DFT results

low-density a-InGaZnO4 model with ρ = 5.53 g·cm⁻³, Zn atom (bonded to 4 O; to 5 O without the defect; 2.41 Å from the defect) at an O vacancy (charge 0; the missing O was bonded to 2 In and 2 Zn; nearest metals In at 1.6 Å, In at 1.9 Å, Zn at 2.4 Å, Zn at 3.1 Å and Ga at 3.6 Å) | LAK on r2SCAN geometries (remark: such values missed their lab check; a learned potential made the glass) | ⁶⁷Zn C_Q -16.8 MHz